Computed values

When the point defect V_Si^0 (8-fold site) in hexagonal Nb5Si4 (#193) (36-atom cell) is calculated with r2SCAN, the average outward relaxation of the first-neighbor shell around the defect is -0.070 Å and the maximum host-atom displacement is 0.088 Å. We ran mTASK on a two-dimensional crystal of monoclinic Ga4S2SeTe (#6) (3 layers) (remark: doubtful) and found that its conduction band minimum below the vacuum level is 2.72 eV. We ran PBEsol on triclinic Ga2S5Te (#1) (remark: doubtful: two programs disagree under PBEsol) and found that its V/N is 25.4 Å³ per atom. We ran HSE06 on monoclinic Br2H2O2PbSr (#8) and found that its unit-cell edge length a is 11.62 Å, its cell length b is 4.090 Å and its length of lattice vector c is 7.550 Å.